Simulation summary

Task: estimate the HSE06 result for AlB3C3N2 (Aem2).
Answer: theoretical least direct gap 1.77 eV

Q: What does HSE06 give for Cs₅BiO₄ (C2/m, #12)?
A: The theoretical least direct gap is 2.18 eV and the theoretical band gap with spin-orbit coupling is 2.14 eV.

Q: What does HSE06 give for NaAcOTe (P4/nmm)?
A: The theoretical least direct gap is 3.25 eV and the theoretical band gap with spin-orbit coupling is 2.84 eV.

Task: estimate the HSE06 result for Hf₅Pt₂Cu₃In₃Sn₂ (R3m, #160).
Answer: theoretical least direct gap 0.94 eV and theoretical band gap with spin-orbit coupling 0.30 eV

Task: estimate the HSE06 result for GeSi₃H₂Cl₂ (Pm, #6).
Answer: theoretical least direct gap 2.51 eV and theoretical band gap with spin-orbit coupling 2.41 eV

Q: What does HSE06 give for SeO₂ (P4₂/mbc, #135)?
A: The theoretical least direct gap is 5.43 eV and the theoretical band gap with spin-orbit coupling is 5.04 eV.

Q: What does HSE06 give for Cs₂AgNbS₄ (Fddd, #70)?
A: The theoretical least direct gap is 3.28 eV.

Task: estimate the HSE06 result for CaSnSe₂ (I4₁/amd, #141).
Answer: theoretical least direct gap 0.96 eV and theoretical band gap with spin-orbit coupling 0.85 eV